Task: estimate the PBEsol on HSE06 geometries result for Co on Zr's site in monoclinic ZrO2 [P21/c] (charge -1, spin 2, about C1 symmetry).
Answer: total spin population on the Co atoms 2.94 electrons, total spin population on the O atoms 1.01 electrons and total spin population on the Zr atoms 0.06 electrons